## Si DB with three O nearest neighbours near the Si(110)/SiO2 interface (model #2), 3.5 Å into the amorphous SiO2 from interface 1, total charge 0, reaction: Si• + H2 → Si-H + H
HSE06 + transition-state theory with a kT/h prefactor results
remark: one path at one site in one model; this method missed its lab check
log10(kf/s⁻¹) with zero-point energy correction at 125 °C: 6.3
log10(kf/s⁻¹) with zero-point energy correction at 400 °C: 9.2
common logarithm of the zero-point-corrected back-reaction rate in s⁻¹ at 125 °C: 10.2
common logarithm of the zero-point-corrected back-reaction rate in s⁻¹ at 400 °C: 11.6

## an N dangling bond (backed by two Si and one Ga) near the interface of Si3N4 on the polar faces of Al0.25Ga0.75N, 1.4 Å into the amorphous Si3N4 from interface 1, the metal face, (0001), of Al0.25Ga0.75N against Si3N4, total charge +1, reaction: N-H + H on an anion → bare N + H2
HISS + transition-state theory with a kT/h prefactor results
remark: one path at one site in one model; a lower spin state wasn't relaxed; not checked against measurements
log10(kf/s⁻¹) with zero-point energy correction at 125 °C: -53.8
log10(kf/s⁻¹) with zero-point energy correction at 400 °C: -26.3

## an O vacancy near the interface of amorphous Al2O3 on β-Ga2O3(-201), 1.1 Å into the amorphous Al2O3 from interface 1, total charge 0, reaction: the O vacancy + H2 → 2 H on its cations
RPBE + transition-state theory with a kT/h prefactor results
remark: one path at one site in one model; not checked against measurements
log10(kf/s⁻¹) with zero-point energy correction at 125 °C: 7.6
log10(kf/s⁻¹) with zero-point energy correction at 400 °C: 10.0
common logarithm of the zero-point-corrected back-reaction rate in s⁻¹ at 125 °C: -16.2
common logarithm of the zero-point-corrected back-reaction rate in s⁻¹ at 400 °C: -4.1

## AsGaIn≡As• near Al2O3 on As-terminated In0.5Ga0.5As(001), 1.4 Å into the In0.5Ga0.5As from interface 2, the lower As-terminated (001) face of In0.5Ga0.5As against Al2O3, total charge 0, reaction: among the atoms of As• + HCl, a step that breaks As-H and forms As-H
r²SCAN + transition-state theory with a kT/h prefactor results
remark: one path at one site in one model; a more direct path may be much lower; not checked against measurements
log10(kf/s⁻¹) with zero-point energy correction at 125 °C: -5.6
log10(kf/s⁻¹) with zero-point energy correction at 400 °C: 2.2
common logarithm of the zero-point-corrected back-reaction rate in s⁻¹ at 125 °C: -7.2
common logarithm of the zero-point-corrected back-reaction rate in s⁻¹ at 400 °C: 1.2

## pristine In–O bond near the a-SiO2/a-InGaZnO4 interface (structural model 2), 0.4 Å into the amorphous SiO2 from interface 1, total charge 0, reaction: In-O + NH3 → In-NH2 + H-O
r²SCAN+rVV10 + transition-state theory with a kT/h prefactor results
remark: one path at one site in one model; the bonds that change differ from those named; may include a change elsewhere in the stack; not checked against measurements
log10(kf/s⁻¹) with zero-point energy correction at 125 °C: -25.9
log10(kf/s⁻¹) with zero-point energy correction at 400 °C: -9.8
common logarithm of the zero-point-corrected back-reaction rate in s⁻¹ at 125 °C: 8.0
common logarithm of the zero-point-corrected back-reaction rate in s⁻¹ at 400 °C: 10.2

## threefold-coordinated Ge atom with one dangling bond and three Ge neighbours, near the interface between GeO2 and Ge(001), 1.5 Å into the Ge from interface 2, total charge 0, reaction: Ge• + H2 → Ge-H + H
RPBE + transition-state theory with a kT/h prefactor results
remark: one path at one site in one model; the released atom ends up bonded, not free; the reactants have a lower arrangement; not checked against measurements
log10(kf/s⁻¹) with zero-point energy correction at 125 °C: 5.4
log10(kf/s⁻¹) with zero-point energy correction at 400 °C: 8.7

## oxygen vacancy (V_O) close to the interface between amorphous HfO2 and amorphous Al2O3, 5.0 Å into the amorphous Al2O3 from interface 1, total charge +1, reaction: H in the O vacancy → the vacancy + H on a nearby anion
r²SCAN + transition-state theory with a kT/h prefactor results
remark: one path at one site in one model; not checked against measurements
log10(kf/s⁻¹) with zero-point energy correction at 125 °C: -24.2
log10(kf/s⁻¹) with zero-point energy correction at 400 °C: -8.8

## a Si dangling bond (backed by three O) near the interface of SiO2 on the polar faces of 4H-SiC, 4.6 Å into the amorphous SiO2 from interface 1, the Si face, (0001), of 4H-SiC against SiO2, total charge 0, reaction: Si-H + HCl → Si-Cl + H2
r²SCAN+rVV10 + transition-state theory with a kT/h prefactor results
remark: one path at one site in one model; not checked against measurements
log10(kf/s⁻¹) with zero-point energy correction at 125 °C: -5.5
log10(kf/s⁻¹) with zero-point energy correction at 400 °C: 2.3

## an O vacancy near the interface of SiO2 on Si0.75Ge0.25(001) strained to Si, 5.7 Å into the amorphous SiO2 from interface 1, total charge 0, reaction: Si-Si + H2 → Si-H + H-Si
HISS + transition-state theory with a kT/h prefactor results
remark: one path at one site in one model; not checked against measurements
log10(kf/s⁻¹) with zero-point energy correction at 125 °C: -9.5
log10(kf/s⁻¹) with zero-point energy correction at 400 °C: -0.1
common logarithm of the zero-point-corrected back-reaction rate in s⁻¹ at 125 °C: -36.3
common logarithm of the zero-point-corrected back-reaction rate in s⁻¹ at 400 °C: -16.0

## Si4O5N2 on Si(001), Si dangling bond (backed by three Si, a centre of the Pb family) near the interface, 0.9 Å into the Si from interface 1, total charge 0, reaction: Si• + HF → Si-F + H
r²SCAN+rVV10 + transition-state theory with a kT/h prefactor results
remark: one path at one site in one model; a route with other bond changes is lower; the released atom ends up bonded, not free; not checked against measurements
log10(kf/s⁻¹) with zero-point energy correction at 125 °C: 6.5
log10(kf/s⁻¹) with zero-point energy correction at 400 °C: 9.4
common logarithm of the zero-point-corrected back-reaction rate in s⁻¹ at 125 °C: -2.2
common logarithm of the zero-point-corrected back-reaction rate in s⁻¹ at 400 °C: 4.2

## a regular Al-O bond near the interface of amorphous Al2O3 on bixbyite In2O3(001), 2.8 Å into the amorphous Al2O3 from interface 1, total charge 0, reaction: Al-O + H2 → Al-H + H-O
r²SCAN+rVV10 + transition-state theory with a kT/h prefactor results
remark: one path at one site in one model; the bonds that change differ from those named; not checked against measurements
log10(kf/s⁻¹) with zero-point energy correction at 125 °C: 3.4
log10(kf/s⁻¹) with zero-point energy correction at 400 °C: 7.5
common logarithm of the zero-point-corrected back-reaction rate in s⁻¹ at 125 °C: 7.0
common logarithm of the zero-point-corrected back-reaction rate in s⁻¹ at 400 °C: 9.6

## a regular Hf-O bond near the interface of monoclinic HfO2(001) on amorphous SiO2, 0.3 Å into the monoclinic HfO2 from interface 1, total charge 0, reaction: Hf-O + HF → Hf-F + H-O
HSE06 + transition-state theory with a kT/h prefactor results
remark: one path at one site in one model; the bonds that change differ from those named; not checked against measurements
log10(kf/s⁻¹) with zero-point energy correction at 125 °C: 10.3
log10(kf/s⁻¹) with zero-point energy correction at 400 °C: 11.6
common logarithm of the zero-point-corrected back-reaction rate in s⁻¹ at 125 °C: 9.6
common logarithm of the zero-point-corrected back-reaction rate in s⁻¹ at 400 °C: 11.2

## a Si dangling bond (backed by two Si and one O) near the interface of HfO2/SiO2 on Si(001), 0.5 Å into the Si from interface 4, the lower (001) face of Si against SiO2, total charge 0, reaction: Si-H + NH3 → Si-NH2 + H2
RPBE + transition-state theory with a kT/h prefactor results
remark: one path at one site in one model; not checked against measurements
log10(kf/s⁻¹) with zero-point energy correction at 125 °C: -16.3
log10(kf/s⁻¹) with zero-point energy correction at 400 °C: -4.1

## an O vacancy near the interface of amorphous HfO2 on amorphous InGaZnO4, 1.1 Å into the amorphous HfO2 from interface 1, total charge +1, reaction: H in the O vacancy → the vacancy + H on a nearby anion
HISS + transition-state theory with a kT/h prefactor results
remark: one path at one site in one model; an end point may not be fully relaxed; may include a change elsewhere in the stack; not checked against measurements
log10(kf/s⁻¹) with zero-point energy correction at 125 °C: -22.8
log10(kf/s⁻¹) with zero-point energy correction at 400 °C: -8.0

## Si dangling bond back-bonded to three O atoms near the interface of SiO2 on Si0.5Ge0.5(001) strained to Si, 3.6 Å into the amorphous SiO2 from interface 2, total charge 0, reaction: Si• + HCl → Si-Cl + H
HSE06 + transition-state theory with a kT/h prefactor results
remark: one path at one site in one model; an end point may not be fully relaxed; not checked against measurements
log10(kf/s⁻¹) with zero-point energy correction at 125 °C: 9.2
log10(kf/s⁻¹) with zero-point energy correction at 400 °C: 10.9
common logarithm of the zero-point-corrected back-reaction rate in s⁻¹ at 125 °C: 2.2
common logarithm of the zero-point-corrected back-reaction rate in s⁻¹ at 400 °C: 6.8

## N vacancy near the interface of Si3N4 on the polar faces of GaN, 3.4 Å into the amorphous Si3N4 from interface 1, the Ga face, (0001), of GaN against Si3N4, total charge +1, reaction: the N vacancy + H2 → 2 H on its cations
HISS + transition-state theory with a kT/h prefactor results
remark: one path at one site in one model; not checked against measurements
log10(kf/s⁻¹) with zero-point energy correction at 125 °C: 3.3
log10(kf/s⁻¹) with zero-point energy correction at 400 °C: 7.5
common logarithm of the zero-point-corrected back-reaction rate in s⁻¹ at 125 °C: -9.7
common logarithm of the zero-point-corrected back-reaction rate in s⁻¹ at 400 °C: -0.2

## oxygen vacancy (V_O) close to the interface between amorphous Al2O3 and amorphous InGa3Zn2O8, 2.3 Å into the amorphous InGa3Zn2O8 from interface 2, total charge +1, reaction: H in the O vacancy → the vacancy + H on a nearby anion
HISS + transition-state theory with a kT/h prefactor results
remark: one path at one site in one model; not checked against measurements
log10(kf/s⁻¹) with zero-point energy correction at 125 °C: -6.1
log10(kf/s⁻¹) with zero-point energy correction at 400 °C: 1.9

## N-vacancy defect near the interface between Si3N4 and Si(001), 3.7 Å into the amorphous Si3N4 from interface 1, total charge +1, reaction: the N vacancy + H2 → 2 H on its cations
r²SCAN + transition-state theory with a kT/h prefactor results
remark: one path at one site in one model; a route with other bond changes is lower; not checked against measurements
log10(kf/s⁻¹) with zero-point energy correction at 125 °C: -10.8
log10(kf/s⁻¹) with zero-point energy correction at 400 °C: -0.9
common logarithm of the zero-point-corrected back-reaction rate in s⁻¹ at 125 °C: -19.8
common logarithm of the zero-point-corrected back-reaction rate in s⁻¹ at 400 °C: -6.2

## oxygen vacancy (V_O) close to the interface between amorphous Al2O3 and amorphous InGaZnO4, 1.4 Å into the amorphous Al2O3 from interface 2, total charge 0, reaction: the O vacancy + H2 → 2 H on its cations
r²SCAN + transition-state theory with a kT/h prefactor results
remark: one path at one site in one model; not checked against measurements
log10(kf/s⁻¹) with zero-point energy correction at 125 °C: -2.5
log10(kf/s⁻¹) with zero-point energy correction at 400 °C: 4.0
common logarithm of the zero-point-corrected back-reaction rate in s⁻¹ at 125 °C: -11.1
common logarithm of the zero-point-corrected back-reaction rate in s⁻¹ at 400 °C: -1.1

## Si dangling bond (backed by two O and one Ge) near the interface of SiO2 on Ge(001), 1.1 Å into the amorphous SiO2 from interface 2, total charge 0, reaction: Si• + HF → Si-F + H
HISS + transition-state theory with a kT/h prefactor results
remark: one path at one site in one model; the released atom ends up bonded, not free; not checked against measurements
log10(kf/s⁻¹) with zero-point energy correction at 125 °C: 10.0
log10(kf/s⁻¹) with zero-point energy correction at 400 °C: 11.4

## an O vacancy near the interface of amorphous HfO2 on amorphous InGa3Zn2O8, 1.4 Å into the amorphous InGa3Zn2O8 from interface 1, total charge +1, reaction: H in the O vacancy → the vacancy + H on a nearby anion
r²SCAN + transition-state theory with a kT/h prefactor results
remark: one path at one site in one model; not checked against measurements
log10(kf/s⁻¹) with zero-point energy correction at 125 °C: 4.2
log10(kf/s⁻¹) with zero-point energy correction at 400 °C: 8.0
common logarithm of the zero-point-corrected back-reaction rate in s⁻¹ at 125 °C: -1.5
common logarithm of the zero-point-corrected back-reaction rate in s⁻¹ at 400 °C: 4.6

## an O vacancy near the interface of amorphous Al2O3 on amorphous InGaZn4O7, 1.3 Å into the amorphous Al2O3 from interface 2, total charge +2, reaction: H in the O vacancy + H on a nearby anion → the vacancy + H2
HSE06 + transition-state theory with a kT/h prefactor results
remark: one path at one site in one model; may include a change elsewhere in the stack; the reactants have a lower arrangement; not checked against measurements
log10(kf/s⁻¹) with zero-point energy correction at 125 °C: 8.7
log10(kf/s⁻¹) with zero-point energy correction at 400 °C: 10.7

## a Si dangling bond (backed by two Ge and one O) near the interface of HfO2/SiO2 on Si0.75Ge0.25(001) strained to Si, 0.4 Å into the Si0.75Ge0.25 from interface 4, the lower (001) face of Si0.75Ge0.25 against SiO2, total charge 0, reaction: Si-H + H′2 → Si-H′ + HH′
r²SCAN+rVV10 + transition-state theory with a kT/h prefactor results
remark: one path at one site in one model; the reactants have a lower arrangement; the same calculation in HSE06 missed its lab check
log10(kf/s⁻¹) with zero-point energy correction at 125 °C: -7.4
log10(kf/s⁻¹) with zero-point energy correction at 400 °C: 1.1

## an As dangling bond (backed by two Ga) near the interface of Al2O3 on As-terminated GaAs(001), 0.7 Å into the GaAs from interface 1, the upper As-terminated (001) face of GaAs against Al2O3, total charge 0, reaction: among the atoms of As• + H2O, a step that breaks O-H and forms As-H and Al-O
r²SCAN+rVV10 + transition-state theory with a kT/h prefactor results
remark: one path at one site in one model; a more direct path may be much lower; the reactants have a lower arrangement; not checked against measurements
log10(kf/s⁻¹) with zero-point energy correction at 125 °C: 10.4
log10(kf/s⁻¹) with zero-point energy correction at 400 °C: 11.6